Calculated properties

## monoclinic Ti4HfSc3N8 (C2/m)
BLYP results
remark: doubtful: it includes the strain energy of another functional's geometry
energy of mixing from Sc3Hf5N8 and Sc3Ti5N8 in the R-3m structure: 9.279 meV/atom